Calculated properties

compound  symmetry  method  remark  orientationally averaged effective hole mass (harmonic average) [m_0]
indium monosulfide  R3̄m  OFR2  -  0.366
NaLi2Ca6N3Te3  C2/m  PBEsol  doubtful: the gap is so narrow that the bands may be inverted  0.335